Calculated properties

bare Pt(111) surface, one impact of a neutral 6.8 eV Xe atom, 30° off-normal incidence, aimed along a line 1.11 Å from one top-layer Pt atom and 1.77 Å from another, substrate temperature 0 K, depths relative to the highest substrate atom, negative above it; r²SCAN molecular dynamics (remark: one trajectory, not a mean); E_kin,slab(t = 1.3 fs) 0.00 eV; E_kin,slab(t = 24 fs) 0.00 eV; E_kin,slab(t = 44.4 fs) 0.00 eV; E_kin,slab(t = 65 fs) 0.00 eV; E_kin,slab(t = 86.3 fs) 0.04 eV; E_kin,slab(t = 117.8 fs) 1.48 eV
Cl-passivated 2×1 Si(100) surface with each dimer atom capped by a single Cl, one impact of a neutral 15 eV Ar atom, incident along the normal, aimed at a point 0.1 Å from the middle of the widest gap between the top atoms, on a line that passes 1.90 Å from Si 1.2 Å below the top and 0.15 Å from Si 2.5 Å below the top, slab at 0 K, depths below the host's highest atom, negative above it; r²SCAN molecular dynamics (remark: the total energy wasn't well conserved; one trajectory, not a mean); E_kin,slab(t = 48.4 fs) 0.50 eV; E_kin,slab(t = 56.6 fs) 0.58 eV; E_kin,slab(t = 71.4 fs) 2.59 eV; E_kin,slab(t = 146.4 fs) 2.80 eV; E_kin,slab(t = 314.4 fs) 2.22 eV; E_kin,slab(t = 434.4 fs) 2.10 eV
bare W(100), one impact of a neutral 8 eV He atom, incident along the normal, on a line that passes 1.65 Å from W at the top and 1.80 Å from W at the top, slab at 0 K, depths below the host's highest atom, negative above it; r²SCAN molecular dynamics (remark: one trajectory, not a mean); E_kin,slab(t = 89.6 fs) 0.23 eV